Calculated properties

epsilon-Ag3Sn in Pmmn by the bands' velocities (r2SCAN, with PBEsol's spin-orbit correction) → plasma energy in r2SCAN 6.52 eV
YMgSi2O5N in C2, no. 5, temperature: 300 by r2SCAN meta-GGA → lattice thermal conductivity in its best direction at 300 K by the Boltzmann equation in r2SCAN 10.37 W/(m K), mean lattice thermal conductivity with one isotope of each element at 300 K by the Boltzmann equation in r2SCAN 8.97 W/(m K), share of the heat-carrying phonons' scattering that is by four-phonon collisions at 300 K by the Boltzmann equation in r2SCAN 3.3 %, free path beyond which half of the heat is carried at 300 K by the Boltzmann equation in r2SCAN 49.0 nm, lattice thermal conductivity along a at 300 K by the Boltzmann equation in r2SCAN 8.93 W/(m K), lattice thermal conductivity along b at 300 K by the Boltzmann equation in r2SCAN 7.70 W/(m K)
LiLa2SbS5 in Pnma, no. 62 by r2SCAN meta-GGA → bulk modulus 56 GPa
Zr4N4SeBr2 in R-3m, no. 166 by r2SCAN+D4 → volume 17.3 Å³/atom
Ti3Sn11O7 in P21, no. 4, element: Sn by r2SCAN meta-GGA → range of the isomer shifts of ¹¹⁹Sn's sites 0.39 mm/s, quadrupole splitting of ¹¹⁹Sn 1.37 mm/s
CsNiPb4 in I4/mcm, no. 140 by r2SCAN meta-GGA → volume 33.8 Å³/atom
tetragonal MoGe2 by Boltzmann transport in two models of scattering (r2SCAN's bands fitted to HSE06's, with spin-orbit coupling) → two-signed Seebeck coefficient at 600 K 11 μV/K
Pt4Zn3Al in I4/mmm, no. 139 by r2SCAN meta-GGA → computed band gap 0.00 eV